Simulation summary

When an O atom (of a hydroxyl; neighbours Zn at 1.99 Å (which has 5 O), Zn at 2.05 Å (4 O); H at 0.969 Å; 0.97 Å from the defect) at interstitial H (charge -1; as a hydroxyl; nearest metals Zn at 2.3 Å, Zn at 2.4 Å, Zn at 2.5 Å, In at 2.5 Å and Zn at 2.8 Å) in amorphous oxide with a metal composition of In:Ga:Zn = 5:1:6 is calculated with DFT (r2SCAN) (remark: such values missed their lab check; a learned potential made the glass; it may ionize in a larger cell; metals trap two of the electrons, and in HSE06 such forms are almost never as stable as charge +1), the ¹⁷O quadrupolar coupling constant C_Q is -6.39 MHz and the quadrupole asymmetry parameter η is 0.63. When an O atom (bonded to 1 Ga and 2 Zn; 3.22 Å from the defect) at an O vacancy holding one H (charge -1; as H on metal; the missing O was bonded to 1 Ga and 3 Zn; nearest metals Zn at 1.8 Å, Zn at 1.9 Å, Ga at 2.3 Å, Zn at 2.4 Å and Zn at 3.3 Å) in amorphous gallium-zinc oxide (1:2 Ga:Zn) is calculated with DFT (r2SCAN) (remark: such values missed their lab check; a learned potential made the glass; metals trap two of the electrons, and in HSE06 such forms are almost never as stable as charge +1; includes a lasting rearrangement of the glass), the ¹⁷O quadrupolar coupling constant C_Q is 4.42 MHz and the quadrupole asymmetry parameter η is 0.71. When an O atom (bonded to 2 In, 1 Ga and 1 Zn; 3.06 Å from the defect) at an O vacancy holding one H (charge -1; as H on metal; the missing O was bonded to 1 In, 2 Ga and 1 Zn; nearest metals Ga at 1.8 Å, Ga at 2.2 Å, In at 2.5 Å, Ga at 3.0 Å and Zn at 3.2 Å) in amorphous oxide with a metal composition of In:Ga:Zn = 3:2:1 is calculated with DFT (r2SCAN) (remark: such values missed their lab check; a learned potential made the glass; it may ionize in a larger cell; metals trap two of the electrons, and in HSE06 such forms are almost never as stable as charge +1; includes a lasting rearrangement of the glass), the ¹⁷O quadrupolar coupling constant C_Q is 3.14 MHz and the quadrupole asymmetry parameter η is 0.77. We ran DFT (r2SCAN) on an O atom (bonded to 4 In; 2.68 Å from the defect) at an O vacancy holding one H (charge +1; as H on metal; the missing O was bonded to 4 In; nearest metals In at 2.1 Å, In at 2.2 Å, In at 2.2 Å, In at 2.4 Å and In at 3.8 Å) in amorphous indium-zinc oxide (5:1 In:Zn) (remark: such values missed their lab check; a learned potential made the glass; includes a lasting rearrangement of the glass) and found that its ¹⁷O quadrupolar coupling constant C_Q is 2.68 MHz and its quadrupole asymmetry parameter η is 0.52.